First-principles data

Crystal	Space group	Theory	Remark	Energy of formation [eV per atom]	experiment
MoNbSe4 (molybdenum niobium selenide)	Pmma	DFT-PBEsol	doubtful: it includes the strain energy of another functional's geometry	-0.7	-
YbAuIn2 intermetallic	Cmcm	hybrid DFT (HSE06)	-	-0.6	-
AgRh5Se8	F-43m	DFT (LDA)	-	-0.4	-
Cd3Mg2S4Te	I-4m2	SCAN+rVV10	doubtful: it includes the strain energy of another functional's geometry	-1.1	-
PbAt2	P63mc	hybrid DFT (HSE06)	doubtful: it includes the strain energy of another functional's geometry	-0.9	-
Hg2MgSSe2	Cmc21	DFT (r2SCAN)	-	-0.7	-
Sn3Ge2Si	Cm	DFT-PBEsol	-	0.1	-
NiSn	P63/mmc	r²SCAN+rVV10	-	-0.2	NiSn (phase not stated): formation enthalpy = -62.7 kJ/mol (298 K)